Q: What does r²SCAN+rVV10 give for orthorhombic CoNbTe2 (Cmce)?
A: The highest magnetic moment on any atom is 1.18 μ_B, the Js is 0.00 T, the magnitude of the spin polarization at the Fermi level is 0.0 % and the energy change from FM to the most stable non-FM ordering is -12 meV per magnetic atom.

Task: estimate the r²SCAN+U result for Li3UO4 (Pm-3m).
Answer: highest magnetic moment on any atom 0.92 μ_B, Js 0.00 T and energy change from FM to the most stable non-FM ordering -13.4 meV per magnetic atom

Task: estimate the r²SCAN result for cubic Hf6Be22B (Fm-3m) (remark: the magnetic order is undecided).
Answer: highest magnetic moment on any atom 0.16 μ_B, Js 0.08 T, magnitude of the spin polarization at the Fermi level 43 % and energy change from FM to the most stable non-FM ordering 8 meV per magnetic atom

Task: estimate the r²SCAN result for WC-type TaC (P-6m2).
Answer: highest magnetic moment on any atom 0.26 μ_B, Js 0.33 T, magnitude of the spin polarization at the Fermi level 10 % and energy change from FM to the most stable non-FM ordering 32 meV per magnetic atom

Q: What does r²SCAN give for cubic LaRhBi (F-43m) (remark: the magnetic order is undecided)?
A: The highest magnetic moment on any atom is 0.15 μ_B, the Js is 0.05 T, the magnitude of the spin polarization at the Fermi level is 25 % and the energy change from FM to the most stable non-FM ordering is 0.8 meV per magnetic atom.

Q: What does r²SCAN+rVV10 give for rhombohedral TaMoS4 (R3m)?
A: The highest magnetic moment on any atom is 0.27 μ_B, the Js is 0.06 T, the magnitude of the spin polarization at the Fermi level is 43 % and the energy change from FM to the most stable non-FM ordering is 0.0 meV per magnetic atom.

Task: estimate the r²SCAN+rVV10 result for orthorhombic palladium(III) chloride (Immm).
Answer: highest magnetic moment on any atom 0.07 μ_B, Js 0.02 T, magnitude of the spin polarization at the Fermi level 57 % and energy change from FM to the most stable non-FM ordering -5 meV per magnetic atom

Q: What does r²SCAN give for hexagonal Nb2VN3 (P-62m)?
A: The highest magnetic moment on any atom is 0.39 μ_B, the Js is 0.00 T, the magnitude of the spin polarization at the Fermi level is 0.0 % and the energy change from FM to the most stable non-FM ordering is -7.8 meV per magnetic atom.

Task: estimate the r²SCAN result for TlY2Th2O6 (I4/mmm).
Answer: highest magnetic moment on any atom 0.49 μ_B, Js 0.00 T and energy change from FM to the most stable non-FM ordering -154 meV per magnetic atom

Task: estimate the r²SCAN+U result for rhombohedral NiMnF6 (R-3).
Answer: highest magnetic moment on any atom 2.56 μ_B, Js 0.64 T and energy change from FM to the most stable non-FM ordering 5 meV per magnetic atom
Measurements on it find a saturation moment per atom of 0.569 μB (LiSbF6 type, 4.2 K, magnetization vs 1/H).

Q: What does r²SCAN give for Ta2VN3 (P-62m)?
A: The highest magnetic moment on any atom is 0.51 μ_B, the Js is 0.00 T, the magnitude of the spin polarization at the Fermi level is 0.0 % and the energy change from FM to the most stable non-FM ordering is -15.8 meV per magnetic atom.

Task: estimate the r²SCAN result for cubic ScMoZn4 (F-43m).
Answer: highest magnetic moment on any atom 1.75 μ_B, Js 0.32 T, magnitude of the spin polarization at the Fermi level 66 % and energy change from FM to the most stable non-FM ordering 5 meV per magnetic atom